DFT results

* Li2Ni3AsO8 (space group R-3): r2SCAN+U rms displacement along one axis at 0 K (Li) 0.079 Å, rms displacement along one axis at 0 K (Ni) 0.035 Å, rms displacement along one axis at 0 K (As) 0.032 Å, rms displacement along one axis at 0 K (O) 0.050 Å
* BaCa4Te5 (space group No. 12): r2SCAN+rVV10 rms displacement along one axis at 0 K (Ba) 0.040 Å, rms displacement along one axis at 0 K (Ca) 0.056 Å, rms displacement along one axis at 0 K (Te) 0.041 Å
* Y2ScSbO7 (space group Imma): r²SCAN rms displacement along one axis at 0 K (Y) 0.039 Å, rms displacement along one axis at 0 K (Sc) 0.039 Å, rms displacement along one axis at 0 K (Sb) 0.027 Å, rms displacement along one axis at 0 K (O) 0.055 Å
* Hf2Te (space group No. 12): r²SCAN rms displacement along one axis at 0 K (Hf) 0.031 Å, rms displacement along one axis at 0 K (Te) 0.035 Å
* YNi2B2C (space group No. 139): r²SCAN rms displacement along one axis at 0 K (Y) 0.036 Å, rms displacement along one axis at 0 K (Ni) 0.039 Å, rms displacement along one axis at 0 K (B) 0.060 Å, rms displacement along one axis at 0 K (C) 0.055 Å
* YNi3AuB (space group No. 191): r²SCAN rms displacement along one axis at 0 K (Y) 0.041 Å, rms displacement along one axis at 0 K (Ni) 0.041 Å, rms displacement along one axis at 0 K (Au) 0.030 Å, rms displacement along one axis at 0 K (B) 0.058 Å
* NiSiTe (space group No. 29): r²SCAN rms displacement along one axis at 0 K (Ni) 0.039 Å, rms displacement along one axis at 0 K (Si) 0.051 Å, rms displacement along one axis at 0 K (Te) 0.033 Å
* PrFeGe3 (space group I4mm): r²SCAN rms displacement along one axis at 0 K (Pr) 0.036 Å, rms displacement along one axis at 0 K (Fe) 0.039 Å, rms displacement along one axis at 0 K (Ge) 0.043 Å
* Hf2CP (space group No. 194): r²SCAN rms displacement along one axis at 0 K (Hf) 0.027 Å, rms displacement along one axis at 0 K (C) 0.053 Å, rms displacement along one axis at 0 K (P) 0.042 Å
* BaV4O9 (space group No. 13): r2SCAN+U rms displacement along one axis at 0 K (Ba) 0.042 Å, rms displacement along one axis at 0 K (V) 0.038 Å, rms displacement along one axis at 0 K (O) 0.057 Å
* cubic CaMn7O12: r2SCAN+U rms displacement along one axis at 0 K (Ca) 0.053 Å, rms displacement along one axis at 0 K (Mn) 0.039 Å, rms displacement along one axis at 0 K (O) 0.057 Å
* A-Gd2O3: r²SCAN rms displacement along one axis at 0 K (Gd) 0.031 Å, rms displacement along one axis at 0 K (O) 0.058 Å
* CuP2 (space group No. 14): r²SCAN rms displacement along one axis at 0 K (Cu) 0.048 Å, rms displacement along one axis at 0 K (P) 0.046 Å
* ZrSi2-type HfGe2: r²SCAN rms displacement along one axis at 0 K (Hf) 0.030 Å, rms displacement along one axis at 0 K (Ge) 0.039 Å
* CaLaO(BO3) (space group No. 62): r²SCAN rms displacement along one axis at 0 K (Ca) 0.050 Å, rms displacement along one axis at 0 K (La) 0.033 Å, rms displacement along one axis at 0 K (B) 0.055 Å, rms displacement along one axis at 0 K (O) 0.061 Å
* SrLa3V4O16 (space group No. 115): r²SCAN rms displacement along one axis at 0 K (Sr) 0.040 Å, rms displacement along one axis at 0 K (La) 0.035 Å, rms displacement along one axis at 0 K (V) 0.040 Å, rms displacement along one axis at 0 K (O) 0.065 Å